Calculations on monoclinic Li3NaN12 [C2/m] with PET-MAD-S 1.6 (machine-learned potential) yield a transverse speed of sound in a polycrystal of 3.007 km/s and an elastic Debye temperature of 441.3 K.

Calculations on monoclinic Sn3CuZn3SiP8 [C2] with PET-MAD-S 1.6 (machine-learned potential) yield a transverse speed of sound in a polycrystal of 3.019 km/s and an elastic Debye temperature of 360.6 K.

With DFT (r2SCAN), we obtain for monoclinic CuLiY2Ba2Se6 [Pm] a transverse speed of sound in a polycrystal of 2.330 km/s and an elastic Debye temperature of 254.9 K.

With DFT (r2SCAN), we obtain for tetragonal Ir3Fe13 [P4/mmm] a transverse speed of sound in a polycrystal of 2.931 km/s and an elastic Debye temperature of 420.6 K.

With DFT (r2SCAN), we obtain for LiMgLa2Rh2Si4 [C222] a transverse speed of sound in a polycrystal of 3.120 km/s and an elastic Debye temperature of 391.9 K.

With PET-OMat-S (machine-learned potential), we obtain for monoclinic Cu6Ni6RhCo [Pm] a transverse speed of sound in a polycrystal of 2.815 km/s and an elastic Debye temperature of 415.7 K.

Calculations on Rb2TiBr2Cl4 [I4/mmm] with vdW-DF yield a transverse speed of sound in a polycrystal of 1.495 km/s and an elastic Debye temperature of 156.4 K.

Calculations on monoclinic Lu3YCa2O8 [Cm] with MACE-MPA-0 (machine-learned potential) yield a transverse speed of sound in a polycrystal of 2.743 km/s and an elastic Debye temperature of 382.2 K.

Calculations on Ca5MgS6 [C2/m] with DFT (PBEsol) yield a transverse speed of sound in a polycrystal of 3.964 km/s and an elastic Debye temperature of 469.7 K.

With DFT (PBEsol), we obtain for monoclinic Bi3ScS6 [P21/m] a transverse speed of sound in a polycrystal of 1.548 km/s and an elastic Debye temperature of 181.0 K.

With PET-OMat-S (machine-learned potential), we obtain for monoclinic In3Y3Se5S [Cm] a transverse speed of sound in a polycrystal of 1.792 km/s and an elastic Debye temperature of 194.5 K.

With PET-OMat-S (machine-learned potential), we obtain for monoclinic Cd2Ba4As3P [Cm] a transverse speed of sound in a polycrystal of 1.671 km/s and an elastic Debye temperature of 173.7 K.

With SevenNet-l3i5 (machine-learned potential), we obtain for orthorhombic Au2Ni2Co2Mn2N [Fmmm] a transverse speed of sound in a polycrystal of 1.513 km/s and an elastic Debye temperature of 219.8 K.

With PET-OMAD-S (machine-learned potential), we obtain for tetragonal Zn2HgCdS4 [I-4] a transverse speed of sound in a polycrystal of 2.119 km/s and an elastic Debye temperature of 253.2 K.

Calculations on tetragonal GaAlCuLiSe4 [I-4] with PET-MAD-S 1.6 (machine-learned potential) yield a transverse speed of sound in a polycrystal of 2.322 km/s and an elastic Debye temperature of 274.3 K.

With DFT (PBEsol), we obtain for monoclinic CdPb3SSe3 [Cm] a transverse speed of sound in a polycrystal of 1.729 km/s and an elastic Debye temperature of 194.2 K.